First-principles data

Calculations on lithium tin fluoride (Li2SnF6) (P-31m) with r2SCAN+rVV10 yield a density-of-states mass of the electrons of 0.80 mₑ, an electron mass in the lightest direction of 0.81 mₑ, an electron mass in the heaviest direction of 0.81 mₑ, a density-of-states mass of the holes of 23.65 mₑ, a hole mass in the lightest direction of 6.52 mₑ and a hole mass in the heaviest direction of 16.98 mₑ.

With vdW-DF-cx, we obtain for Zr3ICl2 (C2/m) an exfoliation energy of 16.5 meV/Å².

Calculations on the NV defect (q = −1) with one tin atom each in the side and back positions in zinc-blende SiC with 5.82% carbon-13, 1% silicon-29 and strain components of +1.2%, +0.6% and 0% with r2SCAN hyperfine tensors in a cluster-correlation expansion (single nuclei) yield a Ramsey time T2* of 0.456 µs.

Calculations on BaRu2SiAs (I4mm) with DFT (r2SCAN) yield a formation energy of -0.7 eV per atom.

With DFT (r2SCAN), we obtain for Pt15Ag4Ge5 (P-1) a density of 16.44 g/cm³, an energy above competing phases of 42 meV/atom, a cohesive energy of 5.09 eV/atom and a states at Fermi level of 0.15 per eV per atom.

Calculations on strontium tantalum nitride (SrTaN2) (R-3m) with DFT (r2SCAN) yield a volume of 13 Å³ per atom.

With DFT (r2SCAN), we obtain for β-OPPrZn (R-3m) an elongation of the equilibrium shape of 1, a flatness of the equilibrium shape of 1.32, a share of the equilibrium shape on its main form of face of 69 %, a mean surface energy of the equilibrium shape of 0.63 J/m², a formation energy of a 5 nm particle of -1.897 eV per atom and a sphericity of the equilibrium shape of 0.84.

Calculations on rubidium magnesium chloride (RbMgCl3) (P63/mmc) with r2SCAN+rVV10 yield a formation energy of -2.3 eV per atom.

With DFT (r2SCAN), we obtain for copper tungsten telluride (Cu2WTe4) (I-42m) a formation energy of -0.1 eV per atom.

Calculations on vanadium phosphide (VP2) (C2/m) with DFT (r2SCAN) yield a volume of 14 Å³ per atom.

Calculations on B-doped diamond (C) with a dopant concentration of 10^18.75 cm⁻³, annealed at 575 °C after growth at 900 °C and a hydrogen pressure of 10^−3 bar with VASP (PBEsol with hybrid band edges) (remark: hydrogen from H2 or its compound with the anion, whichever gives it the lower chemical potential; in holes, at the solubility limit) yield a log10 of the doping limit per cm³ of 15.22.

With RPBE, we obtain for the (112) surface of LaCoGa2Ge (I4mm) an energy of CH4's fragments side by side in RPBE of 0.16 eV.